According to DFT-PBEsol, GaAlO3 (Cm) (+0.75% biaxial strain in the (100) plane) has a maximum distance from O to its first-shell neighbors of 2.059 Å and a strain perpendicular to the (100) plane of -0.881 %.